pristine Mo(110), surface Mo atom (bonded to 10 Mo, and to N of the adsorbate; 0.1 Å above the adsorbate-free surface's top heavy atom) beside the adsorbed product of the step NH3 → NH2* + H* (NH3 dissociates at a bond to H), adsorbate coverage of 0.89 per nm² / r²SCAN ΔSCF on r²SCAN+rVV10 geometries (remark: the product may have lower forms) / Mo 3d5/2 core-level binding energy relative to E_F (calibrated against one experimental peak): 227.83 eV / ΔBE(Mo 3d5/2) vs. the substrate peak: -0.06 eV / Mo 3d5/2 initial-state shift vs. the substrate line: 0.05 eV / final-state component of the Mo 3d5/2 CLS (referenced to the substrate line): -0.11 eV
monoclinic HfO2(010) between Mo(110) electrodes, Mo atom (bonded to 1 O at 2.32 Å, 8 Mo at 2.57 to 3.19 Å and 1 Hf at 3.46 Å; in the electrode's outer plane) in a stack / LAK ΔSCF on r²SCAN geometries (remark: atoms' shifts narrowly missed their lab check; one small model of the interface) / Mo 3d5/2 core-level binding energy referenced to E_F and calibrated against one experimental peak: 228.03 eV / Mo 3d core-level shift relative to the mean binding energy inside the electrode: -0.15 eV